First-principles data

compound, space group, system, functional, density of states within about 0.4 eV of the Fermi level [states/eV per atom]
SrCuNiP₂, I4̄m2, "silver at the nickel position (Ag_Ni), on 1 of 5 sublattice sites", r2SCAN+rVV10, 0.267